{"formula": "La₆O₈(O₂)", "sg": "P3̄1m, #162", "xc": "r²SCAN", "net magnetic moment μ [μB/atom]": 0.00}
{"formula": "HfSi₂O₃N₂", "sg": "Pbam, #55", "case": "temperature: 300, grain: 20", "xc": "HSE", "κL along the highest-κL direction (BTE, HSE06, 300 K) [W/m·K]": 50.92, "isotropic average of κl at 300 K in the absence of isotopic disorder (HSE06 Boltzmann transport calculation) [W/m·K]": 29.28, "τ_4ph⁻¹/τ_tot⁻¹ for heat-carrying phonons at T = 300 K (HSE06, Boltzmann equation) [%]": 8.5, "HSE06 BTE mean free path Λ50 at 50% thermal conductivity accumulation at 300 K [nm]": 110.5, "lattice thermal conductivity along the a axis at 300 K from the Boltzmann transport equation with HSE06 [W/m·K]": 19.35, "lattice contribution to the thermal conductivity along b at 300 K (Boltzmann transport, HSE06 hybrid functional) [W/m·K]": 16.82}
{"formula": "Sr₆Y₂ZrN₆", "sg": "P3̄1m, #162", "case": "spin-orbit: if heavy", "xc": "r²SCAN", "r2SCAN square-wire resistivity ρ (w = 8 nm, T = 300 K, any SOC correction included) [μΩ cm]": 42.6}
{"formula": "Sc2TcCu", "sg": "Pmma", "xc": "phonons alone in r2SCAN, at 300 K", "electron mean free path λ at 300 K (r2SCAN, with any SOC correction) [nm]": 4.2, "phonon-limited electrical resistivity at 300 K (r2SCAN, including any spin-orbit correction) [μΩ cm]": 35.87}
{"formula": "K₄Hf₂(O₂)F₁₀", "sg": "C2/m, #12", "xc": "r2SCAN+rVV10", "heat of formation [eV atom⁻¹]": -3.33}
{"formula": "Ag₃Cd₃Ga₁₁Te₂₀", "sg": "R3, #146", "xc": "r2SCAN+rVV10", "ρ [g/cm^3]": 5.89, "formation energy ΔEcp relative to the most competing phases [meV atom⁻¹]": 23, "atomization energy per atom [eV atom⁻¹]": 2.99}
{"formula": "Cs3TlSb2", "sg": "C2/m", "xc": "r²SCAN", "ρ [g/cm^3]": 4.45, "formation energy ΔEcp relative to the most competing phases [meV atom⁻¹]": 40, "atomization energy per atom [eV atom⁻¹]": 2.02}
{"formula": "WAl₂C₂O", "sg": "R3m, #160", "xc": "r²SCAN", "width of the hyperbolic energy window [eV]": 0.00, "chroma": 3, "CIE 1976 lightness (L*)": 65, "a*": -2, "b* component in CIE L*a*b* color space": 2, "smallest principal value of ħω_p [eV]": 1.61}